{"formula": "CaAg2Ga2", "sg": "P4/nmm, #129", "case": "(1 0 0) surface, 8.6 Å film", "xc": "SevenNet-0 (machine-learned potential)", "surface energy [J/m2]": 0.6}
{"formula": "BaCuAsS4", "sg": "I-4, #82", "case": "neutral antisite arsenic on the copper sublattice, 28-atom cell, from the pure elements", "xc": "DFT-LDA", "remark": "doubtful: it includes the strain energy of another functional's geometry", "defect formation energy [eV]": 1.1}
{"formula": "MgY8S4", "sg": "C2/m, #12", "case": "neutral carbon at an interstitial site, 26-atom cell", "xc": "GGA-PBEsol", "remark": "doubtful: it relaxed to a cell whose proportions differ from the given one's by over 8%", "density of states within about 0.4 eV of the Fermi level [states/eV per atom]": 0.698}
{"formula": "ScPdAg", "sg": "Cmcm, #63", "case": "(0 0 1) surface, 10.7 Å film", "xc": "r2SCAN+SOC", "surface energy [J/m2]": 1.4}
{"formula": "KFeS3", "sg": "R-3m", "xc": "PET-OMat-S (machine-learned potential)", "shear modulus (Hill average) [GPa]": 7.27, "Young's modulus (Hill average) [GPa]": 20.16, "elastic constant C11 [GPa]": 54.53, "elastic constant C12 [GPa]": 36.12, "elastic constant C13 [GPa]": 17.63, "elastic constant C33 [GPa]": 33.15}
{"formula": "InAl3P3As", "sg": "R3m, #160", "case": "neutral antisite indium on the phosphorus sublattice (next to 1 Al and 3 In), 32-atom cell, from the pure elements", "xc": "r2SCAN meta-GGA", "remark": "doubtful", "defect formation energy [eV]": 3.0}
{"formula": "Zr2Zn3Ga3", "sg": "Pmmm, #47", "case": "gallium-site germanium (next to 2 Ga, 6 Zn and 4 Zr), 1 in 12", "xc": "PET-MAD-S 1.6 (machine-learned potential)", "substitution energy [eV]": 0.1}
{"formula": "HfIrCoAl", "sg": "F-43m, #216", "case": "(1 1 0) surface, 4.3 Å film", "xc": "HSE06 hybrid DFT", "remark": "doubtful: it includes the strain energy of another functional's geometry", "surface energy [J/m2]": 2.2}
{"formula": "fluorite-type AuIn2", "case": "gold-site magnesium, 1 in 8", "xc": "GGA-PBEsol", "density of states within about 0.4 eV of the Fermi level [states/eV per atom]": 0.345}
{"formula": "orthorhombic gadolinium fluoride", "case": "(0 1 0) surface, 10.4 Å film", "xc": "N12", "net moment [μB/atom]": 1.8}
{"formula": "GeBi2S4", "sg": "R-3m", "xc": "r2SCAN+rVV10", "volume [Å³/atom]": 24}
{"formula": "Mg4VN4", "sg": "P-43m, #215", "xc": "PET-OMat-S (machine-learned potential)", "bulk modulus [GPa]": 126}
{"formula": "Zr3AlN", "sg": "Cmcm, #63", "case": "zirconium-site titanium (14-fold site), 1 in 18", "xc": "optB88-vdW", "density of states within about 0.4 eV of the Fermi level [states/eV per atom]": 0.650}
{"formula": "RuCoPbO6", "sg": "P312, #149", "xc": "r2SCAN meta-GGA", "net moment [μB/atom]": 0.1}
{"formula": "Ba2SrSTeSe", "sg": "Pm", "xc": "r2SCAN meta-GGA", "density [g/cm³]": 4.632, "mean distance to the nearest neighbour [Å]": 3.243, "lattice constant a [Å]": 8.102, "lattice constant b [Å]": 4.647, "lattice constant c [Å]": 11.44, "β of the conventional cell [°]": 90.44}
{"formula": "Fe3Ge", "sg": "Pm-3m", "case": "Ag substituting for Ge, 12.5% Ag", "xc": "r2SCAN meta-GGA", "density of states within about 0.4 eV of the Fermi level [states/eV per atom]": 0.507, "spin polarisation near the Fermi level [%]": -11.65, "net spin moment of the cell [μB]": 60.97, "largest spin moment on one atom [μB]": 2.722}
{"formula": "RbNbCl6", "sg": "R-3m", "xc": "MS-B86bl", "remark": "doubtful: it includes the strain energy of another functional's geometry", "energy of formation [eV/atom]": -1.4}
{"formula": "BaGeOsO6", "sg": "P312, #149", "case": "neutral copper at an interstitial site, 27-atom cell, from the pure elements", "xc": "r2SCAN meta-GGA", "defect formation energy [eV]": 0.2}
{"formula": "Nb2Ru", "sg": "P-3m1, #164", "case": "(11-20) surface, 9.0 Å film", "xc": "GGA-PBEsol", "density of states within about 0.2 eV of the Fermi level [states/eV per atom]": 0.893}
{"formula": "MgPtZn", "sg": "F-43m, #216", "xc": "GGA-PBEsol", "bulk modulus [GPa]": 94}
{"formula": "Sr3Au2Ge2", "sg": "C2/m, #12", "case": "(0 0 1) surface, 14.5 Å film", "xc": "GGA-PBEsol", "work function [eV]": 3.0}
{"formula": "BiAsSe", "sg": "C2/m, #12", "xc": "r2SCAN+D3(BJ)", "lattice constant a [Å]": 5.797, "lattice constant b [Å]": 5.663, "lattice constant c [Å]": 10.09, "density [g/cm³]": 7.275, "mean distance to the nearest neighbour [Å]": 2.666, "mean distance from Bi to its 5 nearest neighbours [Å]": 2.903}
{"formula": "La2ZnO2", "sg": "I4/mmm, #139", "case": "neutral oxygen vacancy defect, 25-atom cell", "xc": "HSE06 hybrid DFT", "density of states within about 0.4 eV of the Fermi level [states/eV per atom]": 0.457}
{"formula": "MnAuSe4", "sg": "P2/m", "case": "Br substituting for Se (next to 2 Au and 1 Mn), 6.25% Br", "xc": "MS0", "density of states within about 0.4 eV of the Fermi level [states/eV per atom]": 0.227, "spin polarisation near the Fermi level [%]": -46.14, "net spin moment of the cell [μB]": 7.048, "largest spin moment on one atom [μB]": 1.986}